Simulation summary

Formula & Symmetry & System & Method & Remark & Calculated bandgap [eV] \\
\hline
Sc$_{2}$Te$_{3}$ (scandium(III) telluride) & #15 & - & PBEsol & - & 0.00 \\
Li$_{2}$HfO$_{3}$ (lithium hafnate) & #12 & (001) biaxial strain, ε = +3% & GW (G0W0@PBEsol) & - & 6.24 \\
NaSbF$_{6}$ (sodium hexafluoroantimonate) & #225 & - & GW (G0W0@PBE) & - & 9.96 \\
SrI$_{2}$ (strontium iodide) & #62 & -1.5% uniaxial strain parallel to [100] & HSE06@PBE & - & 4.74 \\
Ti$_{2}$PtNiSi$_{4}$ & #6 & +1.6% biaxial strain in (001), no Poisson relaxation & PW91 & - & 0.00 \\
CaSc2TiO6 & Imm2 & - & PBE & - & 2.85 \\
Ba2AlTaO6 & P4/mmm & - & HSE06@PBE & - & 2.80 \\
Pb$_{2}$HfTiO$_{6}$ & #225 & - & PBEsol0 & doubtful: the step to a band edge, which was taken from another method's bands, may not hold here & 4.64 \\
Lu8Te & P-62m & - & PBE & - & 0.00 \\
Ga3PAsSb & Cm & - & LDA & - & 0.00 \\
WMo$_{3}$Se$_{8}$ & #187 & - & PBE0@PBE & - & 1.95 \\
Li$_{2}$CaSiO$_{4}$ (lithium calcium silicate) & #121 & at a pressure of 2.5 GPa & HSE06@PBE & - & 7.43 \\